substrate-free HfO2 film 6 cation layers thick, cut parallel to the (001) plane of the monoclinic P21/c crystal, 2 HF adsorbed on each surface per 26 Å² cell
functional: r²SCAN+rVV10
remark: not checked against measurements; sensitive to the arrangement of H
average cation–OH bond length for OH coordinated to 2 cations on the lower-vacuum-level face: 2.12 angstrom
average Bader charge of OH bonded to 2 cations on the surface with the lower vacuum level: -0.64 e

vacuum-separated Hf0.5Zr0.5O2 (111) slab containing 5 cation planes and constructed from the non-centrosymmetric orthorhombic structure (space group Pca2_1), [001] polar axis, Hf and Zr on alternating atomic planes, H2O adsorbed on both surfaces at 6 per 45 Å² each
functional: r²SCAN+rVV10
remark: not checked against measurements
average cation–OH bond length for 2-fold coordinated OH on the positive polar surface: 2.17 angstrom
mean q_Bader of OH bound to 2 cations (P+ surface): -0.70 e
average cation–OH bond length for 3-fold coordinated OH on the positive polar surface: 2.30 angstrom
mean q_Bader of OH bound to 3 cations (P+ surface): -0.70 e
mean Bader charge of H2O bound to no cations (at the polarization's positive face): -0.02 e
average bond length of H2O coordinated to 1 cation on the positively polarized surface: 2.40 angstrom

vacuum-separated ZrO2 (001) slab containing 6 cation planes and constructed from the non-centrosymmetric orthorhombic structure (space group Pca2_1), bulk P ∥ c, 1 HF/face taken up in a 27 Å² cell, P+ and P− faces as cut
functional: r²SCAN+rVV10
remark: not checked against measurements; the film left that phase as it relaxed, and what it became depends on the search
avg. OH–cation bond length (CN 2, negative polar face): 2.19 angstrom
mean atoms-in-molecules (AIM) charge of OH shared by 2 cations on the negatively poled face: -0.69 e